First-principles data

Q: What does ωB97M-V//ωB97X-D3(BJ) give for gaseous Mn(CF3)(CO)4 (name: tetracarbonyl(trifluoromethyl)manganese)?
A: The Mn 3d character of the vertically ionized orbital is 77 %, the O 2p character of the vertically ionized orbital is 12 %, the C 2p character of the vertically ionized orbital is 9 % and the root-mean-square radius of the orbital emptied on vertical ionisation is 1.4 Å.

Q: What does rev-vdW-DF2 give for SiH2I adsorbed on Si-terminated IrSi(011) (axes b < a < c) precovered with 2.5 CH2CHCH2 per nm² (1.57 nm² cell)?
A: The shortest Si-Ir distance (adsorbate Si, surface Ir) is 2.31 Å, the shortest H-Ir distance (adsorbate H, surface Ir) is 1.70 Å, the maximum Si–H bond distance in the adsorbate is 1.81 Å and the intramolecular Si–I bond length of the adsorbed species is 2.52 Å.

Q: What does DFT-r2SCAN give for a Zn atom (neighbours O at 1.92, 2.00 and 2.05 Å; H at 1.69 Å; nearest metal Zn at 3.03 Å; 1.69 Å from the defect) at an O vacancy holding one H (charge +1; as H on metal; the missing O was bonded to 1 Ga and 3 Zn; nearest metals Zn at 1.8 Å, Zn at 1.8 Å, Zn at 2.2 Å, Ga at 2.7 Å and Zn at 3.3 Å) in amorphous phase of In-Ga-Zn-O with 1:1:2 cation stoichiometry (remark: not checked against measurements; a learned potential made the glass; without the cell's charged background, about 0.2 eV higher per unit of positive charge; with the core hole its sign may differ)?
A: The Zn 1s binding energy shift in the initial-state approximation, relative to the Zn mean in the pristine film is 0.51 eV and the initial-state Zn 1s core-level shift (CLS) from the same atom's binding energy in the pristine structure is 0.66 eV.

Task: estimate the DFT-r2SCAN result for an O atom (bonded to 3 Ga; 3.37 Å from the defect) at an O vacancy with one H 2.1 Å away (charge -1; as H on metal; the missing O was bonded to 3 Ga; the metals nearest to the vacant site are Ga at 1.4 Å, Ga at 1.6 Å, Ga at 2.2 Å, Ga at 3.2 Å and Ga at 3.6 Å) in amorphous Ga$_{2}$O$_{3}$ (remark: such values missed their lab check; a learned potential made the glass; metals trap two of the electrons).
Answer: ¹⁷O NMR quadrupolar coupling parameter C_Q 6.14 MHz and asymmetry parameter of the nuclear quadrupole interaction 0.68

Task: estimate the DFT-PBEsol result for Mn substituting for Ni at the coincidence interface of Si-terminated NiSi2(111) with Ti-terminated TiN(111) (one solute atom per 0.88 nm², matched at 7:12 surface cells, rotated by 10.9°, TiN strained by -2.8% and -2.8%) (remark: the same calculation in r2SCAN missed its lab check; an idealized interface, with no sites tried inside the TiN; the conductor would break within itself first).
Answer: Rice-Wang change in work of separation per solute atom, solute on the NiSi$_{2}$ fracture surface (negative if embrittling) 0.05 eV

Q: What does transition-state theory on r2SCAN+rVV10 give for the reaction O-H* + (O)2GaMe* → (O)3Ga* + CH4 (later ligand exchange; following O-H* + GaMe3 → O-GaMe2* + CH4 and then O-H* + O-GaMe2* → (O)2GaMe* + CH4; the grafted Ga is bonded to three O of the surface) on hydroxylated monoclinic HfO$_{2}$(001) surface bearing 7.6 bridging OH per nm² (computational cell spanning 1.06 nm^2) (remark: this method missed its lab check on barriers; a higher saddle may lie on the way; may be largely strain)?
A: The log₁₀ k at 100 °C (barrier crossing, k in s⁻¹) is -17.6, the log₁₀ k at 200 °C (barrier crossing, k in s⁻¹) is -11.2, the log₁₀ k at 300 °C (barrier crossing, k in s⁻¹) is -7.0 and the log₁₀ k at 400 °C (barrier crossing, k in s⁻¹) is -4.0.

Q: What does DFT-r2SCAN give for an O atom (neighbours Zn at 1.98 Å (which has 3 O), In at 2.05 Å (3 O), In at 2.20 Å (6 O), Zn at 2.38 Å (5 O); 2.9 Å from the defect) at an O vacancy holding one H (charge -1; as H on metal; the missing O was bonded to 1 In and 2 Zn; nearest metals Zn at 1.9 Å, Zn at 2.0 Å, In at 2.4 Å, In at 2.7 Å and Zn at 2.8 Å) in amorphous phase of In-Ga-Zn-O with 5:1:6 cation stoichiometry (remark: such values missed their lab check; a learned potential made the glass; metals trap two of the electrons, and in HSE06 such forms are almost never as stable as charge +1)?
A: The ¹⁷O NMR quadrupolar coupling parameter C_Q is -2.18 MHz and the asymmetry parameter of the nuclear quadrupole interaction is 0.72.

Q: What does binary-encounter-Bethe (BEB) theory on Hartree-Fock orbitals with an ωB97M-V threshold give for gaseous V(NH2)4 (name: tetraamidovanadium) (remark: not checked against measurements; its ionization threshold is unsure)?
A: The total electron-impact ionization cross section Q$_{ion}$(8 eV) is 0.0103 Å², the total electron-impact ionization cross section Q$_{ion}$(10 eV) is 0.106 Å², the total electron-impact ionization cross section Q$_{ion}$(12 eV) is 0.746 Å² and the total electron-impact ionization cross section Q$_{ion}$(15 eV) is 2.10 Å².

Q: What does PBEsol on r2SCAN geometries give for the recoil ejection of Br from the surface of (110)-oriented molybdenum with 1.2 × 10¹⁴ bromine atoms/cm² added to its bare surface (outward normal impulse on an outermost bromine atom bound to the surface via 3 molybdenum neighbors, 0.84 nm² simulation cell at 0 K) (remark: the same calculation in r2SCAN missed its lab check on differences between elements' cohesive energies)?
A: The energy required to fully detach neutral Br without re-optimisation of any atomic positions is 4.38 eV.

Q: What does RPBE on r2SCAN geometries give for vacancy-mediated migration of Pt in TaN (space group P$\bar{6}$m2, hexagonal) (substitutional on the N site, paired with a N vacancy, chemical potentials limited by the elemental phases or spontaneous vacancy formation, competing compounds neglected) (remark: the same calculation in r2SCAN missed its lab check; an upper bound; diffusion in real samples may be far faster)?
A: The activation energy for diffusion including vacancy formation in the tantalum-rich limit is 5.20 eV and the activation energy for diffusion including vacancy formation in the nitrogen-rich limit is 7.09 eV.

Task: estimate the LAK on r2SCAN geometries result for an O atom (bonded to 3 In; 2.86 Å from the defect) at an O vacancy holding one H (charge +1; as H on metal; the missing O was bonded to 1 In and 2 Ga; nearest metals In at 1.6 Å, Ga at 1.9 Å, Ga at 3.2 Å, In at 3.2 Å and Ga at 3.3 Å) in a-InGaO (In:Ga = 2:1) (remark: such values missed their lab check; a learned potential made the glass; includes a lasting rearrangement of the glass).
Answer: ¹⁷O NMR quadrupolar coupling parameter C_Q 4.22 MHz

Q: What does DFT-r2SCAN give for O on N's site at the threading edge (a-type) dislocation in GaN (space group P63mc) (Burgers vector 1/3⟨11-20⟩, line along [0001], glide plane (1-100), core structure: 8 ring, one defect per 10.4 Å of line) (remark: this method missed its lab check in Si; the clean core has a lower form, which was corrected for)?
A: The dislocation binding energy for a Fermi level 0.5 eV above the valence band maximum, positive if attractive is 1.14 eV and the dislocation binding energy for a Fermi level 2.03 eV above the valence band maximum, positive if attractive is 2.37 eV.

Task: estimate the DFT-HSE06 result for a near-interface interstitial O atom in the Al$_{2}$O$_{3}$-on-GaN(0001) stack (0.1 Å into the amorphous Al2O3 from interface 2, the N face, (000-1), of GaN against Al2O3, bonded to 3 Al at charge 0, bonded to 3 Al at charge -2) (remark: one site in one model; the defect moves or rebonds away from this site; its depth differs with its charge; this method missed its lab check).
Answer: isotropic part of the 17O hyperfine tensor at the atom with the largest spin, charge state -1 -49.0 MHz

Q: What does r2SCAN on r2SCAN+rVV10 geometries give for a C atom (in C5H14NSi; bonded to 3 H and N) of reacted SiMe3(NMe2) (split into C5H14NSi (on Ti) and H (on Ti)) on pristine Ti(0001) (adsorbed at an areal density of 0.84/nm²) (remark: other products may be lower)?
A: The Bader charge on C in the ground state is 0.34 e, the Bader charge of C with the core hole (hole charge included) is -0.81 e and the extra electrons in the adsorbate's Bader volumes with the core hole relative to the ground state (overestimate of charge transfer) is 0.48.

Q: What does HSE06 on r2SCAN geometries give for Ni_i in a-SiBCN:H (8% H) (total cell charge 0, mean over cells of the lowest-energy site) (remark: not checked against measurements; the glass is a bond-switching model; the guest binds to a flaw of the glass in some cells; the glass settled further in some cells)?
A: The solution energy relative to a free Ni atom is -3.35 eV.

Task: estimate the DFT-r2SCAN result for heavily doped GaSb (F-43m) with 3.12% substitution of Ga by Tl ([Tl] = 5.5×10²⁰ cm⁻³) (non-SOC calculation, ordered array of charge-neutral dopants, undoped r2SCAN+rVV10 cell parameters) (remark: not checked against measurements).
Answer: host-band free-carrier count per dopant 0.00

Task: estimate the ωB97M-V//ωB97X-D3(BJ) result for the gas-phase reaction of (1,3-butadiene)(cyclopentadienyl)rhodium with CH$_{3}$OH to form Rh(CH$_{2}$CHCHCH$_{2}$)(CH$_{3}$O) and cyclopentadiene (remark: this method missed its lab check on transition metals' reaction enthalpies).
Answer: 298 K reaction enthalpy 183.0 kJ/mol, Gibbs free energy of reaction at 100 °C and 1 bar 174.3 kJ/mol, Gibbs free energy of reaction at 200 °C and 1 bar 172.7 kJ/mol, Gibbs free energy of reaction at 300 °C and 1 bar 171.2 kJ/mol and Gibbs free energy of reaction at 400 °C and 1 bar 169.9 kJ/mol

Q: What does HSE06-D3(BJ)//r2SCAN+rVV10 give for a neutral N atom on Si's site in clean strained Si(001)-(2×1), ε$_{∥}$ = −1.5% (2.29 nm² simulation cell) (remark: r2SCAN+rVV10 missed its lab check; includes a rearrangement of the surface; its electronic state is in doubt)?
A: The E$_{seg}$, 9th → 1st (outermost) layer (negative if favorable) is -2.22 eV, the layer-9-to-layer-3 segregation energy, inter-row position, negative values favour segregation is 0.19 eV, the E$_{seg}$(9→3), site below a dimer row, negative = favourable is -1.28 eV, the E(layer 4, between dimer rows) − E(layer 9) is 0.13 eV, the E$_{seg}$(9→4), site below a dimer row, negative = favourable is -1.26 eV and the E$_{seg}$, 9th → 6th layer (negative if favorable) is 0.15 eV.

Task: estimate the DFT-r2SCAN result for heavily doped SiGe (F-43m) with 1.56% substitution of Ge by Se ([Se] = 3.7×10²⁰ cm⁻³) (ordered alloy phase, periodic dopants in the neutral charge state, undoped r2SCAN lattice vectors, spin-orbit effects omitted) (remark: not checked against measurements; its carriers are neither clearly free nor bound).
Answer: VBM energy of the doped crystal relative to the pristine VBM, after alignment at the host cores -0.044 eV, remaining spectral weight at the top of the valence band 98 % and Se contribution to the valence band maximum 0.7 %

Task: estimate the RPBE on rescaled r2SCAN geometries result for the Mo-F complex (substitutional Mo and off-center substitutional F on two Ru sites) in Ru (space group P6$_{3}$/mmc, hexagonal) (cell with 96 lattice sites, actual separation 3.20 Å, nominal site separation 2.65 Å, no bridging host atom, F 3-fold coordinated to Ru) (remark: the same calculation in r2SCAN missed its lab check on indium's pairs in Cu and Ag; may include binding to the vacancy beside F; the interaction reaches far, so further shells and periodic images may matter).
Answer: binding energy (positive for attraction) -0.008 eV

Q: What does harmonic transition-state theory on RPBE//rev-vdW-DF2 give for the surface reaction SiHCl$_{3}$* → SiHCl$_{2}$* + Cl* on silicon-terminated CoSi$_{2}$(111) precovered with 3.6 CO/nm² (periodic surface cell of 1.12 square nanometres)?
A: The log10 of the reverse rate constant in s⁻¹ at 300 °C, per site at unit coverages is -0.3 and the base-10 logarithm of the reaction probability per incident gas molecule at 300 °C, if not blocked by the layer is -19.1.

Task: estimate the LAK on r2SCAN geometries result for an In atom (neighbours O at 2.01, 2.05, 2.12, 2.14 and 2.35 Å; nearest metal Ga at 2.99 Å; 5.05 Å from the defect) at an O vacancy with one H 3.1 Å away (charge 0; as a hydroxyl; the missing O was bonded to 1 In and 2 Ga; the metals nearest to the vacant site are Ga at 1.5 Å, Ga at 1.5 Å, Ga at 3.0 Å, In at 3.0 Å and In at 3.4 Å) in a-InGaO (In:Ga = 1:5) (remark: not checked against measurements; a learned potential made the glass; the isotropic part lacks core polarization; this form is never the stable one in HSE06).
Answer: isotropic ¹¹⁵In HFCC 220 MHz, A$_{min}$(¹¹⁵In) (hyperfine principal value of smallest magnitude) 218 MHz, principal ¹¹⁵In hyperfine coupling constant of intermediate magnitude 220 MHz and strongest principal hyperfine coupling to the indium-115 nucleus 222 MHz

Task: estimate the r2SCAN+rVV10 result for a single adatom of Mo on Al(111) with one quarter of its top-layer sites taken by Si (remark: the added element's arrangement is assumed).
Answer: shortest interatomic distance to Al at the top of the lowest hopping barrier 2.53 Å, adatom height at the transition state of the easiest hop, relative to the clean surface's outermost atom 1.90 Å and size of the adatom's Hirshfeld spin moment at the activated state of the easiest hop 3.23 Bohr magnetons

Task: estimate the r2SCAN with HSE06 band edges result for Fe substituting for In in Al$_{3}$InAs$_{4}$ (space group P$\bar{4}$3m, cubic) (alloy with an ordered atomic arrangement) (remark: this method missed its lab check on levels).
Answer: ZPL position for hole capture by a center of charge -1 1.11 eV, reorganization energy for hole capture by the q = -1 defect 0.08 eV and emission FWHM at 300 K for hole capture in charge state -1 0.16 eV